DFT results

protolytic elimination of C$_2$H$_6$ from Zn(C$_2$H$_5$)$_2$ + HCOOH to form Zn(C$_2$H$_5$)(HCOO) in the gas phase | ωB97X-D3(BJ) | length of the reacting Zn–C bond in the first reactant: 1.96 angstrom | BO_Mayer(Zn–C) of the reacting bond in reactant 1: 0.97 | Hirshfeld charge of Zn in the first reactant: 0.48 e | internuclear distance of the reacting H–O bond in the second reactant: 0.97 angstrom | BO_Mayer(H–O) of the reacting bond in reactant 2: 0.95